VCoPd₆ (No. 123) by r2SCAN → bare plasma frequency ωpl 3.65 eV, Fermi velocity vF (rms) 2.73 ×10⁵ m/s, interconnect figure of merit ρλ 11.2 ×10⁻¹⁶ Ω m², lowest Drude plasma frequency 2.92 eV, largest principal value of ωp 3.97 eV, resistivity scaling figure of merit ρλ for the best axis 9.69 ×10⁻¹⁶ Ω m²
Cr₃Rh₂Ir₃ (No. 71) by r2SCAN → bare plasma frequency ωpl 4.41 eV, Fermi velocity vF (rms) 3.86 ×10⁵ m/s, interconnect figure of merit ρλ 10.7 ×10⁻¹⁶ Ω m², lowest Drude plasma frequency 3.55 eV, largest principal value of ωp 4.79 eV, resistivity scaling figure of merit ρλ for the best axis 9.07 ×10⁻¹⁶ Ω m²
Ta₆MnAl (No. 200) by r2SCAN → bare plasma frequency ωpl 3.24 eV, Fermi velocity vF (rms) 3.08 ×10⁵ m/s, interconnect figure of merit ρλ 16.2 ×10⁻¹⁶ Ω m², charge-current spin polarization Pj 37 %
GeNbS₂ (No. 194) by r2SCAN → bare plasma frequency ωpl 3.90 eV, Fermi velocity vF (rms) 6.24 ×10⁵ m/s, interconnect figure of merit ρλ 23.3 ×10⁻¹⁶ Ω m², lowest Drude plasma frequency 2.15 eV, largest principal value of ωp 4.52 eV, resistivity scaling figure of merit ρλ for the best axis 17.8 ×10⁻¹⁶ Ω m²